Simulation summary

Ti$_2$In in P6$_3$/mmc by r2SCAN -> bulk modulus 114 GPa
KLi$_2$F$_3$ in I4/mmm by PET-MAD-S 1.6 (machine-learned potential) (remark: without LO-TO splitting) -> highest zone-center phonon 500 cm⁻¹
TaNbC2 in P-6 by PET-MAD-S 1.6 (machine-learned potential) -> volume 12.3 Å³ per atom
ordered Hg$_{0.5}$Cd$_{0.5}$Te in Cm by r2SCAN -> mean distance from the Te site to its 4 nearest neighbours 2.843 Å